Calculations on a surface Hf atom (bonded to 3 O and 4 F; 2.7 Å below the surface's top heavy atom) of a-HfO$_2$ (6.7 F/nm²) with r2SCAN ΔSCF on r2SCAN+rVV10 geometries (remark: its lab check passed, but had no case like this; one small patch, and a learned potential made the glass; the surface is metastable, as it has a lower form; less sure for a transition metal in a compound) yield a Hf 4f7/2 core-level shift with respect to the substrate line of 0.98 eV, an initial-state Hf 4f7/2 chemical shift referenced to the substrate signal of 0.74 eV and a final-state term of ΔE$_B$(Hf 4f7/2) relative to the substrate peak of 0.24 eV.